Computed values

crystal  symmetry  method  result
AlCu<sub>2</sub>Rh  F-43m, No. 216  LDA  density of states N(E) averaged over approximately E<sub>F</sub> ± 0.2 eV 0.425 states/eV per atom; average electron speed at the Fermi level 6.586 10⁵ m/s
CuZn<sub>2</sub>Zr<sub>3</sub>  P4/mmm, No. 123  WC  density of states N(E) averaged over approximately E<sub>F</sub> ± 0.2 eV 0.875 states/eV per atom